1. Fe₂SnPb (P6̄m2): PBE total magnetic moment per atom 0.95 Bohr magnetons per atom